Calculated properties

PBEsol run on Sc2Hf2Ir3 (space group C2/m) finished: average DOS within approximately ±0.4 eV of the Fermi level = 0.407 states/eV per atom
LDA run on Ta4FeZn(101) surface (space group P4/mcc), 7.8 Å thin film (remark: doubtful: it includes the strain energy of another functional's geometry) finished: surface formation energy = 3.1 J/m²
PBEsol run on NaSr2Ta3O9 (space group P-3m1) finished: average DOS within approximately ±0.4 eV of the Fermi level = 0.190 states/eV per atom
PBEsol run on Ti6WAl5 (space group Cmmm) finished: mean atomic volume = 16 Å3/atom
r²SCAN+D3(BJ) run on ordered In0.75Ga0.25Se (space group Pm) finished: a-axis length = 6.856 angstrom, unit cell dimension b = 3.951 angstrom, lattice constant c = 8.629 angstrom, D_calc = 5.379 g/cm3, mean NN distance = 2.569 angstrom, conventional unit-cell parameter β = 105.4 degrees
HSE06 run on MgC2 (space group P42/mnm) finished: computed widest DOS gap near the Fermi level EF = 3.792 eV, computed energy separation between the highest filled and lowest empty states = 3.792 eV
M05 run on antifluorite Mg2C finished: computed widest DOS gap near the Fermi level EF = 1.821 eV, computed energy separation between the highest filled and lowest empty states = 1.821 eV
r2SCAN run on PtNi2Cu3(010) surface (space group Cm), 3.9 Å thin film (remark: doubtful) finished: surface formation energy = 2.0 J/m²
LDA run on FeCo4Ge, (100) film, about 15 Å thick (on the ordered crystal's own axes), with Pt for the outermost Co finished: average DOS within approximately ±0.2 eV of the Fermi level = 1.100 states/eV per atom, spin polarization around the Fermi energy = -40.46 %, maximum spin magnetic moment on a single atom = 2.478 μ_B
PBEsol run on MgCdSTe (space group I212121), As substituting for S, 1 in 8 finished: net spin magnetization integrated over the cell = 1 μ_B, maximum spin magnetic moment on a single atom = 0.329 μ_B
LDA run on MnFe2Ni3(010) surface (space group Amm2), 5.2 Å thin film finished: magnetization M = 1.9 μB/atom
optB88-vdW run on Nb2FePtSn2 (space group Fdd2), Tl substituting for Sn, 1 in 8 (remark: doubtful: the moment doesn't fit the electron count, so bands are partly filled on this k-mesh) finished: net spin magnetization integrated over the cell = 0.773 μ_B, maximum spin magnetic moment on a single atom = 0.458 μ_B
vdW-DF2 run on RhPtNi2(110) surface (space group P4mm), 3.8 Å thin film finished: magnetization M = 0.5 μB/atom
PBEsol run on Ti2NbCo (space group Cmmm) finished: Debye temperature from elastic wave velocities = 339.2 K
BEEF-vdW run on Mo6CoPt (space group P4/mmm), neutral vacant Co site, periodic cell with 32 atoms finished: average DOS within approximately ±0.4 eV of the Fermi level = 1.003 states/eV per atom, spin polarization around the Fermi energy = -8.49 %, net spin magnetization integrated over the cell = 2.801 μ_B, maximum spin magnetic moment on a single atom = 0.942 μ_B
HSE06 run on V2MoFe(110) surface (space group Fm-3m), 8.3 Å thin film finished: workfunction = 4.8 eV
HSE06 run on ZrVCo4 (space group F-43m), neutral Co-on-vanadium antisite, periodic cell with 24 atoms (remark: doubtful: the cells may be in different spin or electronic states, so their differences needn't come from the stated change) finished: average DOS within approximately ±0.4 eV of the Fermi level = 0.427 states/eV per atom, spin polarization around the Fermi energy = 31.12 %, net spin magnetization integrated over the cell = 34.46 μ_B, maximum spin magnetic moment on a single atom = 2.061 μ_B
PBEsol run on Mg2HgS3 (space group Fdd2), In incorporated on the Hg sublattice, 1 in every 4 substituted finished: substitution energy = 0.2 eV
LDA run on MgAu2Bi (space group P4/mmm) (remark: doubtful: it includes the strain energy of another functional's geometry) finished: E_form = -0.3 eV/atom
LDA run on Pb3SeTe2(100) surface (space group Pmmn), 8.9 Å thin film finished: computed minimum direct energy gap = 0.937 eV
HSE06 run on ferroelectric LiTaO3, Au incorporated on the Ta sublattice, 1 in every 14 substituted finished: a-axis length = 5.134 angstrom, lattice constant c = 13.75 angstrom, mean dopant-site bond length (CN = 6) = 1.980 angstrom, ΔV/V (per-atom volumes) = -0.438 %
r2SCAN run on La6Rh2CoPt (space group R3), Pd incorporated on the Rh sublattice (next to 1 Co and 6 La), 1 in every 8 substituted finished: substitution energy = 0.2 eV
PBEsol run on Mo3CoNi2Si3(010) surface (space group Imm2), 6.1 Å thin film finished: workfunction = 4.8 eV
HSE06 run on La2Ru3Ni (space group R-3m), neutral Ru-on-La antisite, 24-atom supercell, referenced to the pure elements (remark: doubtful: it includes the strain energy of another functional's geometry) finished: formation energy E_f = 3.2 eV